Calculated properties

revPBE run on ordered Hf0.5Zr0.5N in #12, O_N (next to 2 Hf and 4 Zr), 25% O finished: density of states within about 0.4 eV of the Fermi energy = 0.344 states/eV per atom
DFT-LDA run on NbMoTe4 in #187, Fe_Mo, 1 in 4 finished: density of states within about 0.4 eV of the Fermi energy = 0.614 states/eV per atom, spin polarization P close to the Fermi level = 11.30 %, cell spin magnetic moment = 1.525 μ_B, largest atomic spin magnetic moment = 1.949 μ_B
DFT-LDA run on Cd3S2Se in #164 finished: density of states within about 0.4 eV of the Fermi energy = 0.278 states/eV per atom
r2SCAN meta-GGA run on TaBaO3 in #221 finished: density of states within about 0.4 eV of the Fermi energy = 0.232 states/eV per atom, highest zone-center phonon frequency of the computed cell = 707.9 1/cm